{"compound": "HfO2 (polar orthorhombic Pca2₁) doped with Ag on 6.25% of the cation sublattice and charge-balanced by vacancies on 4.69% of O sites", "system": "σ = 0, Hf30Ag2O61 SQS (one configuration), monodomain, direction 1 = longest axis, direction 3 = +P defined from the fluorite structure", "method": "LDA", "remark": "not checked against measurements", "piezoelectric coefficient e33 [C m⁻²]": -0.76, "piezoelectric coefficient e31 [C m⁻²]": 0.94, "piezoelectric coefficient e32 [C m⁻²]": -1.18, "piezoelectric coefficient e15 [C m⁻²]": 0.64, "piezoelectric coefficient e24 [C m⁻²]": 1.12}
{"compound": "a-GeSe2", "system": "reaction Ge-Se + NH3 → Ge-NH2 + H-Se of one molecule with one Ge-Se bond, one representative site, d(Ge–Se) = 2.35 Å, ∠Ge–Se–Ge = 107°, attacked Ge bound to 4 Se, leaving Se to 2 Ge", "method": "r2SCAN+rVV10", "remark": "a learned potential made the glass; the highest of 2 saddles", "ZPE(TS) − ZPE(free gas) − ZPE(empty glass) [eV]": -0.05}
{"compound": "initially adsorbate-free CoSi2(111) with an outermost Si-Co-Si trilayer, bearing 12.8 adsorbed O atoms per nm²", "system": "reaction O(g) → O(surface), 1.10 nm² surface cell", "method": "r2SCAN+rVV10", "remark": "not checked against measurements; a rebuilt layer, which a real surface needn't reach", "mean energy change of the reaction on going from zero to this coverage [eV]": -6.97}
{"compound": "niobium mononitride (NbN)", "space_group": "P-6m2, #187", "system": "vacancy-mediated Ta diffusion, substitutional on the Nb site, paired with a Nb vacancy, chemical potentials limited by the elemental phases or spontaneous vacancy formation, competing compounds neglected", "method": "PBEsol on r2SCAN geometries", "remark": "the same calculation in r2SCAN missed its lab check; diffusion in real samples may be far faster", "diffusion activation energy at the equilibrium vacancy concentration under Nb-rich conditions [eV]": 6.87, "diffusion activation energy at the equilibrium vacancy concentration under N-rich conditions [eV]": 4.21}
{"compound": "Ag", "space_group": "Fm-3m", "system": "Cl migration by the interstitial mechanism, under 1 bar each of HCl and H2, as if the solution stayed dilute and no compound formed", "method": "RPBE + harmonic transition-state theory on rescaled r2SCAN geometries and vibrations", "remark": "not checked against measurements", "log10 permeability in atoms/(m·s) at 100 °C": -26.2, "log10 permeability in atoms/(m·s) at 400 °C": -6.7, "log10 permeability in atoms/(m·s) at 800 °C": 2.4}
{"compound": "CH3CH(CH3)OH* → CH3CH(CH2)OH* + H* on Mo(110), 1.1 C6H5CH3 per nm² precoverage", "system": "surface cell area 1.75 nm²", "method": "harmonic transition-state theory on rev-vdW-DF2", "remark": "this method missed its lab check on clean surfaces' barriers; may be too fast, as any rise to the separated fragments isn't counted", "200 °C forward rate constant, log10(k/s⁻¹)": 5.6, "300 °C forward rate constant, log10(k/s⁻¹)": 6.7, "400 °C forward rate constant, log10(k/s⁻¹)": 7.6}
{"compound": "molybdenum disilicide (MoSi2)", "space_group": "I4/mmm, #139", "system": "Hf incorporated on the Si sublattice, chemical potentials bounded by the elemental phases or spontaneous vacancy formation, competing compounds not considered", "method": "PBEsol on r2SCAN geometries", "remark": "not checked against measurements; may not be converged with the cell's size", "dissolution energy of Hf from bulk Hf (Mo-rich) [eV]": 1.04, "dissolution energy of Hf from bulk Hf (Si-rich) [eV]": 1.94}
{"compound": "elementary step Si3H8* → SiH3SiH2SiH2* + H* on NbSi2(10-12) (Si termination) with CH3 pre-adsorbed at 7.8 per nm²", "system": "surface cell area 1.53 nm²", "method": "harmonic transition-state theory on RPBE//rev-vdW-DF2", "remark": "the surface itself rearranges; may include a further rebuilding of the surface; getting through the layer probably has a higher barrier", "log10(reaction probability per collision from the gas) at 300 °C, site blocking by the layer ignored": -14.1}
{"compound": "amorphous InGaZnO4 surface model (OH coverage = 6.9 nm⁻²)", "system": "band of the Ga-C stretch of CH3 bonded to Ga (one mode per cell) at the reacting site after the step O-GaMe2* + H2O → O-GaMe(OH)* + CH4 (earlier: GaMe3 binds at O-H and loses Me as CH4), cell area 1.2 nm²", "method": "rev-vdW-DF2", "remark": "such values missed their lab check in r2SCAN+rVV10; one small patch, and a learned potential made the glass; the product may have lower forms", "harmonic vibrational frequency [cm⁻¹]": 574}
{"compound": "rhombohedral yttrium oxyfluoride", "space_group": "R-3m, #166", "system": "Nb incorporated on the Y sublattice", "method": "DD-RSH-CAM", "remark": "less sure for a partly filled d or f shell; the carriers may be the host's own; a charge may not be stable; the host's gap may be too wide", "transition level (0/2-) above Ev [eV]": 7.35, "transition level (0/2-) below Ec [eV]": 1.18, "triple acceptor level (2-/3-) above Ev [eV]": 7.63, "triple acceptor level (2-/3-) below Ec [eV]": 0.89, "transition level (3-/4-) above Ev [eV]": 8.18, "transition level (3-/4-) below Ec [eV]": 0.35}
{"compound": "bare tetragonal SrTiO3(001), TiO2-ended", "system": "ordered monolayer of the phosphonic acid C10H6F17O3P (R-PO(OH)2 → RPO3H* + H*, R = 1H,1H,2H,2H-perfluorodecyl, H* on a surface anion), areal density 3.3 nm⁻², 1-molecule supercell", "method": "rev-vdW-DF2", "remark": "not checked against measurements", "average reaction energy per adsorbate (uncoated surface and gas as reference, negative = favourable) [eV]": -3.68, "reaction energy per unit area relative to the uncoated surface and gas-phase molecules (negative = favorable) [eV/nm²]": -12.2}
{"compound": "4H-SiC(000-1), with one H on each top C atom", "system": "etch step (*Si)3CH + F(g) → (*Si)3C• + HF(g) (F• taking H), 0.98 nm² cell", "method": "RPBE//r2SCAN+rVV10", "remark": "not checked against measurements; on the hexagonally stacked one of this polytype's two terraces; the gas has taken charge in one state, which semilocal DFT tends to put too low", "ΔE_ads before reaction (negative if bound) [eV]": -1.65}
{"compound": "AlH3(N(CH3)3) adsorbed on Al-terminated D023-ZrAl3(110)", "method": "optB88-vdW//rev-vdW-DF2", "remark": "the same calculation in rev-vdW-DF2 missed its lab check on binding energies; some starts fell apart, so it may be short-lived", "harmonic free energy of adsorption at 10 Pa and 200 °C [eV]": -0.33, "harmonic free energy of adsorption at 10 Pa and 300 °C [eV]": -0.06, "harmonic free energy of adsorption at 10 Pa and 400 °C [eV]": 0.21}
{"compound": "amorphous Ga-Zn-O with Ga:Zn = 1:1", "system": "O atom (bonded to 1 Ga and 2 Zn at 1.84 to 2.01 Å), undefected host, quenched structure no. 6", "method": "HSE06 on r2SCAN geometries", "remark": "such values missed their lab check; a learned potential made the glass", "¹⁷O NMR quadrupolar coupling parameter C_Q [MHz]": 2.58}
{"compound": "vapor-phase ligand metathesis of IrCl(CO)3 with SiH(CH3)3 giving IrH(CO)3 and SiCl(CH3)3", "method": "r2SCAN-D4//ωB97X-D3(BJ)", "remark": "not checked against measurements", "relative enthalpy ΔH of the singlet TS in step 2 of 2 at 298 K (separated reactants as zero) [kJ mol⁻¹]": 24.5}
{"compound": "bare Al(111) surface", "system": "ordered monolayer of the carboxylic acid C13H23F3O2 (R-COOH → RCOO* + ½ H2, R = 12,12,12-trifluorododecyl), areal density 4.15 nm⁻², 2-molecule supercell", "method": "optB88-vdW on rev-vdW-DF2 geometries", "remark": "this kind of calculation missed its lab check; such changes were mostly too negative; noisy by about 0.05 eV; a thicker slab binds a little more weakly", "coating-induced work function change [eV]": -0.22}
{"compound": "Ti2CN", "space_group": "I4_1/amd, #141", "system": "Cl_i diffusion, at rest Cl takes a site of C and pushes that atom out, at the highest saddle for diffusion in three dimensions, Cl next to 2 N and 4 Ti and 2 C, host N displaced off the lattice sites", "method": "r²SCAN", "net Bader charge of chlorine [e]": -0.53, "QTAIM atomic basin volume of Cl [Å^3]": 12.1}
{"compound": "initially bare Cu(100), then modified (added Cl: 1.0 per nm²)", "system": "recoil ejection of CuCl from the surface, kick along the outward normal to the group CuCl as a whole with ligands that it shared with its neighbours, which has 8 Cu-Cu and 3 Cl-Cu bonds to the surface and whose Cu lies 1.67 Å below the highest atom, 1.01 nm² cell at 0 K", "method": "RPBE on r2SCAN geometries", "remark": "the same calculation in r2SCAN missed its lab check on differences between elements' cohesive energies", "frozen-geometry removal energy E_rem of neutral CuCl [eV]": 3.48}
{"compound": "hydroxylated monoclinic HfO2(001), with 7.6 bridging OH per nm², then modified (added HF: 5.7 per nm²)", "system": "recoil ejection of HfF from the surface, collective outward surface-normal kick of HfF, 5 Hf-O and 1 Hf-F substrate bonds, Hf 1.93 Å below the highest atom, 1.06 nm² cell, 0 K", "method": "r²SCAN", "pre-recoil average Bader net charge of the oxygen atoms bonded to it [e]": -1.34}
{"compound": "single niobium atom in place of Ti in the top plane of the Si/Ti-terminated C54 TiSi2 (131) surface", "system": "lattice constants ordered a < b < c", "method": "RPBE on rescaled rev-vdW-DF2 geometries", "remark": "the same calculation in rev-vdW-DF2 missed its lab check on pure metals", "E_f(Nb_Ti) with respect to solid Nb and Ti [eV]": 0.37, "segregation energy relative to the equivalent site 4.6 Å below the surface (negative if this site is favored) [eV]": 0.43}
{"compound": "monoclinic ZrO2", "space_group": "P21/c", "system": "Si on Zr's site next to interstitial H, charge 0, spin 1/2, about C1 symmetry, nucleus: Zr with 7 O at 2.04 to 2.27 Å, 3.37 Å from the atom with the most spin", "method": "HSE", "remark": "this charge is never the stable one; the isotropic part is numerically unsure by about 3 MHz; the isotropic part lacks core polarization", "smallest-magnitude principal value of the ⁹¹Zr hyperfine tensor [MHz]": -5.75, "intermediate-magnitude principal value of the ⁹¹Zr hyperfine tensor [MHz]": -6.04, "⁹¹Zr principal hyperfine coupling constant of largest magnitude [MHz]": -9.25}
{"compound": "amorphous multicomponent oxide with In, Ga and Zn cations in a mole ratio of 3:2:1", "system": "O atom (bonded to 1 In, 1 Ga and 1 Zn at 1.91 to 2.22 Å), undefected host, quenched structure no. 6", "method": "r²SCAN", "remark": "such values missed their lab check; a learned potential made the glass", "¹⁷O NMR quadrupolar coupling parameter C_Q [MHz]": 3.99, "EFG asymmetry parameter η": 0.42}
{"compound": "V_O–H complex near the m-HfO2(001)/a-SiO2 interface", "system": "0.6 Å into the a-SiO2 from interface 1", "method": "r²SCAN", "remark": "one site in one model; the passivant doesn't stay bonded at the defect; a nearby site is lower; a lower state of another sort isn't counted; includes a wider rearrangement of the stack; not checked against measurements", "binding energy (positive if bound) relative to a free H atom (Fermi level at the VBM of monoclinic HfO2) [eV]": 4.01}
{"compound": "copper dialuminide (CuAl2)", "space_group": "I4/mcm, #140", "system": "randomly distributed Mo_Al substitutional defects, c = 2.9/100 per lattice site, or 4% relative to Al sites only", "method": "LDA on PBEsol geometries", "Fermi-level DOS per atom [states/(eV atom)]": 0.36}
{"compound": "adsorbed H on CH2CHCH2-precovered (2.9 nm⁻²) Ni-terminated δ-Ni2Si(100) (cell axes ordered b < a < c)", "system": "surface cell area 1.05 nm²", "method": "rev-vdW-DF2", "net QTAIM charge on the adsorbate [e]": -0.23, "ΔWF on adsorption [eV]": 0.01, "largest harmonic frequency of the adsorbed species [cm⁻¹]": 1334}
{"compound": "hexagonal La2O3", "space_group": "P-3m1", "system": "Ge on La's site next to interstitial O, charge 0, spin 1/2, about C1 symmetry, nucleus: La with 7 O at 2.37 to 2.67 Å, 2.63 Å from the atom with the most spin", "method": "DD-PBE0 on HSE06 geometries", "remark": "this charge is never the stable one; the isotropic part lacks core polarization", "A_iso(¹³⁹La) [MHz]": -10.2, "anisotropic ¹³⁹La hyperfine coupling constant b (A∥ = a + 2b) [MHz]": 1.11}
{"compound": "Al vacancy near the SiO2/Al0.25Ga0.75N interface, polar faces of Al0.25Ga0.75N", "system": "3.1 Å into the Al0.25Ga0.75N from interface 1, the metal face, (0001), of Al0.25Ga0.75N against SiO2, site bonded to 4 N", "method": "HSE", "remark": "one site in one model; a metastable level; the defect moves or rebonds away from this site; not converged with the cell's size; this method missed its lab check", "thermodynamic charge transition level ε(+3/+2) referenced to the Al0.25Ga0.75N valence band maximum [eV]": 1.24, "EC − Et (+3/+2, Al0.25Ga0.75N) [eV]": 2.48, "thermodynamic transition level ε(+3/+2) relative to the valence band maximum of amorphous SiO2 [eV]": 2.17, "EC − Et (+3/+2, a-SiO2) [eV]": 5.30}
{"compound": "Co on the Al sublattice at the Σ7 (321)[-111] symmetric tilt GB of CsCl-ordered NiAl", "system": "one segregated atom for every 0.92 nm² of boundary", "method": "r²SCAN", "remark": "not checked against measurements", "ΔW_sep per solute atom (Rice-Wang), solute at the most stable site of either fracture surface, negative for embrittlement [eV]": 0.29, "areal change in separation energy caused by the solute, for the most favorable site on either fracture surface [J m⁻²]": 0.05, "surface segregation energy from a substitutional site in bulk NiAl, solute at its most stable site on either fracture surface (negative if bound) [eV]": 0.00}
{"compound": "aluminum nitride (AlN)", "space_group": "P6_3mc, #186", "system": "ordered substitutional alloy with C occupying 1/8 of the Al sites, wurtzite structure, neutral Al7CN8 supercell, space group Cm, uniaxial tension along [0001], all other stress components relaxed", "method": "r²SCAN", "remark": "not checked against measurements; the cell distorts with no load, and only one orientation of that was followed; earlier instabilities weren't tested", "ideal tensile strength (first maximum of the true stress) [GPa]": 32.9, "critical engineering strain εc at peak tensile stress [%]": 12.5, "Δσ_ideal/σ_ideal(pure host) [%]": -23.0}
{"compound": "alpha-aluminium oxide", "system": "Ta in an interstitial position, charge 0, spin 1/2, about C1 symmetry, nucleus: Al with 5 O at 1.78 to 2.06 Å, 2.31 Å from the atom with the most spin", "method": "DD-PBE0 on HSE06 geometries", "remark": "the isotropic part lacks core polarization", "²⁷Al Fermi contact coupling A_iso [MHz]": -18.4, "axial part b of the aluminum-27 hyperfine interaction (A∥ = A_iso + 2b) [MHz]": 0.92}
{"compound": "Al2O3 on the As-terminated (001) face of In0.5Ga0.5As", "system": "As dangling bond (backed by one Al, one Ga and one In) (charge +1; 1.1 Å into the In0.5Ga0.5As from the interface; nearest its centre are As at 0.0 Å, Al at 2.5 Å and Ga at 2.5 Å) in a stack", "method": "PBEsol on HSE06 geometries", "remark": "atoms' shifts narrowly missed their lab check; one small model of the interface; the alloy is an ordered stand-in", "change in initial-state As 3d binding energy caused by the defect at one atom 0.0 Å from its centre [eV]": 0.73, "change in initial-state Al 2p binding energy caused by the defect at one atom 2.5 Å from its centre [eV]": 0.32, "change in initial-state Ga 2p binding energy caused by the defect at one atom 2.5 Å from its centre [eV]": 0.22, "change in initial-state As 3d binding energy caused by the defect at one atom 2.5 Å from its centre [eV]": 1.10, "change in initial-state In 3d binding energy caused by the defect at one atom 2.7 Å from its centre [eV]": 0.21, "change in initial-state O 1s binding energy caused by the defect at one atom 3.2 Å from its centre [eV]": 0.25}
{"compound": "(101) surface of α-cristobalite SiO2 with a single-silanol density of 4.9 nm⁻²", "system": "Al atom (in AlCl; bonded to Cl, and to 3 O of the surface) of the adsorbed product of the step O-H* + O-AlCl2* → (O)2AlCl* + HCl (earlier: AlCl3 monomer binds at O-H and loses Cl as HCl), areal coverage of 0.61 per square nanometer", "method": "r2SCAN ΔSCF on r2SCAN+rVV10 geometries", "remark": "not checked against measurements; the product may have lower forms", "Al 2p3/2 XPS peak shift in binding energy, referenced to Al with 3 bonded Cl neighbours in AlCl3 vapour [eV]": -1.79, "Al 2p3/2 initial-state shift vs. Al bound to 3 Cl in AlCl3(g) [eV]": -1.32, "final-state contribution to the Al 2p3/2 core-level shift relative to Al bonded to 3 Cl in gas-phase AlCl3 [eV]": -0.47}